1. O vacancy in the near-interface region of SiO2 on strained Si0.5Ge0.5(001) (matched to Si), 0.9 Å into the Si0.5Ge0.5 from interface 1, total charge 0, reaction: among the atoms of Si-Si + NH3, a step that breaks N-H and forms Si-H: r2SCAN+rVV10 (remark: one path at one site in one model; not checked against measurements) initial-state energy, EIS, with the lone neutral site and NH3 in the gas phase as the energy zero -0.58 eV, energy of the reaction-path end point relative to the neutral site and NH3 at infinite separation -1.00 eV
2. regular Si-O bond near the interface of SiO2 on Si0.75Ge0.25(001) strained to Si, 0.8 Å into the amorphous SiO2 from interface 1, total charge 0, reaction: Si-O + NH3 → Si-NH2 + H-O: HSE (remark: one path at one site in one model; the bonds that change differ from those named; may include a change elsewhere in the stack; not checked against measurements) initial-state energy, EIS, with the lone neutral site and NH3 in the gas phase as the energy zero 0.38 eV, apparent activation energy relative to the separated neutral site and gas-phase NH3 2.85 eV, energy of the reaction-path end point relative to the neutral site and NH3 at infinite separation 2.44 eV